DFT results

r²SCAN run on tetragonal Sn4Au3NiSr2 [No. 115] finished: volume = 24.2 Å³/atom
r²SCAN+U run on tetragonal Co2NiO4 [No. 91] finished: volume = 9.7 Å³/atom
r²SCAN+rVV10 run on monoclinic ULi2K2Te4 [No. 12] finished: volume = 31.8 Å³/atom
r²SCAN+U run on monoclinic UCs2Br5F [No. 8] finished: volume = 38.4 Å³/atom
r²SCAN run on tetragonal SnNbHf [No. 129] finished: volume = 20.8 Å³/atom
r²SCAN+U run on trigonal TiFeSbO6 [No. 163] finished: volume = 10.8 Å³/atom
r²SCAN run on tetragonal Rb2NaCmF6 [No. 87] finished: volume = 18.1 Å³/atom
r²SCAN run on orthorhombic Zn3PtY [No. 63] finished: volume = 17.9 Å³/atom
r²SCAN run on orthorhombic Al9Pd2Mg3 [No. 71] finished: volume = 17.4 Å³/atom
r²SCAN+rVV10 run on tetragonal SnInKCl4 [No. 107] finished: volume = 33.4 Å³/atom
r²SCAN run on tetragonal In4AgRh5 [No. 123] finished: volume = 16.3 Å³/atom
r²SCAN+rVV10 run on CaSn2S4 [Ama2] finished: volume = 24.3 Å³/atom
r²SCAN+rVV10 run on monoclinic TaBaFrS4 [No. 11] finished: volume = 32.3 Å³/atom
r²SCAN run on tetragonal CdNa2SiS4 [No. 82] finished: volume = 24.1 Å³/atom
r²SCAN run on hexagonal Al3Zn3Ag [No. 176] finished: volume = 15.6 Å³/atom
r²SCAN run on hexagonal SnAgPu [No. 194] finished: volume = 23.6 Å³/atom